{"compound": "zinc-blende SiGe", "space_group": "F-43m, No. 216", "system": "pair made of a silicon monovacancy and hydrogen in an interstitial position, an ordered alloy, charge +1, C3v symmetry, local vibrational mode: the 2nd highest of 2, a bend or wag of H across its bond to Ge, 2-fold degenerate", "method": "PBEsol at r2SCAN's lattice", "remark": "the cell may be too small", "harmonic frequency calculated in the 64-atom host supercell with one k-point [cm^-1]": 508}